First-principles data

When monoclinic C₈H₁₈N₂Te₄ (C2/m, No. 12) (P = 0.5 GPa) is calculated with rVV10 (remark: without LO-TO splitting), the maximum zone-center phonon frequency (no LO-TO splitting) is 3026 cm-1.

When V4AuAlC2 (P-6m2) is calculated with MACE-MPA-0 (machine-learned potential) (remark: without LO-TO splitting), the maximum zone-center phonon frequency (no LO-TO splitting) is 523 cm-1.

We ran EAM (force field) on orthorhombic Ta₂Mo₅Co (Pmmm, No. 47) (remark: without LO-TO splitting) and found that its maximum zone-center phonon frequency (no LO-TO splitting) is 258 cm-1.

When hexagonal YAgPb (P6₃/mmc, No. 194) is calculated with HSE12s+SOC (remark: without LO-TO splitting), the maximum zone-center phonon frequency (no LO-TO splitting) is 177 cm-1.